Computed values

Calculations on SrGaP (P4/nmm) with r²SCAN yield a total magnetic moment per atom of 0.00 Bohr magnetons per atom.
With r²SCAN, we obtain for La6AlSi2 (Immm) a total magnetic moment per atom of 0.00 Bohr magnetons per atom.